Calculated properties

According to r2SCAN with semicore states, an In atom (bonded to 5 O at 2.09 to 2.19 Å) in low-density amorphous InGaZnO4 (4.75 g/cm³) (defect-free, melt-quenched sample 4) (remark: such values missed their lab check, which had only other elements; a learned potential made the glass; the sign means little, as η is near 1) has a ¹¹⁵In NMR quadrupolar coupling parameter C_Q of 258 MHz.
At the LAK on r2SCAN geometries level, an In atom (bonded to 4 O; to 5 O without the defect; 3.42 Å from the defect) at interstitial H (charge +1; as a hydroxyl; nearest metals Ga at 2.3 Å, Ga at 2.5 Å, In at 2.7 Å, In at 3.1 Å and In at 3.3 Å) in amorphous In-Ga mixed oxide with a molar In-to-Ga ratio of 2:1 (remark: such values missed their lab check, which had only other elements; a learned potential made the glass; includes a lasting rearrangement of the glass) shows a ¹¹⁵In NMR quadrupolar coupling parameter C_Q of 289 MHz.